WC gives Pb3STe2 [P-3m1] a formation energy of -0.47 eV per atom. DFT-PBE gives Ho3Fe2Ga9 [C2/m] a formation energy of -0.46 eV per atom. PBE+U predicts that NbNi5O8 [C2/m] has a formation energy of -1.58 eV per atom. DFT-PBE predicts that MnFeNi2 [C2/m] (remark: not the ground state) has a formation energy of 0.08 eV per atom. DFT-r2SCAN gives ordered W0.5Mo0.5N [P3m1] a formation energy of -0.17 eV per atom. DFT-PBEsol gives HfCoNiSi2 [C2] a formation energy of -0.81 eV per atom. DFT-PBE predicts that RuCoAl2 [P4/mmm] has a formation energy of -0.60 eV per atom. DFT-PBEsol predicts that GeSi2C3 [I-4m2] has a formation energy of -0.05 eV per atom. PBE+U predicts that RbCrS2O6 [P6_3mc] has a formation energy of -1.97 eV per atom. DFT-PBE gives Ca2TiNbO6 [P4/mmm] a formation energy of -2.96 eV per atom. DFT-r2SCAN gives ScSbSeTe2 [Imm2] a formation energy of -0.57 eV per atom. MACE-MPA-0 (machine-learned potential) predicts that InGa5As5Sb [P3m1] has a formation energy of -0.28 eV per atom. DFT-PBEsol predicts that InScO3 [P63/mmc] has a formation energy of -2.59 eV per atom. PBE+D3(BJ) predicts that Ti4S4SeTe3 [Pm] has a formation energy of -0.99 eV per atom. LAK gives LuB4 (lutetium tetraboride) [P4/mbm] (remark: doubtful: it includes the strain energy of another functional's geometry) a formation energy of -0.56 eV per atom. DFT (LDA) gives GeTiSe4 [Cmmm] (remark: doubtful: it includes the strain energy of another functional's geometry) a formation energy of -0.45 eV per atom.